Within PBEsol, the band of the Si-O stretch of O bonded to Hf and Si (mixed with the Hf-O stretch of O bonded to Hf and Si; one mode per cell) at the reacting site before the step O-HfBr3* + H → O-HfBr2* + HBr (earlier: HfBr4 binds at O-H and loses Br as HBr) on (101) surface of α-cristobalite SiO₂ with 4.9 Q³ silanols/nm² (supercell cross-section 1.6 nm²) is found to have an avg. bond length (stretching bonds) of 1.630 Å.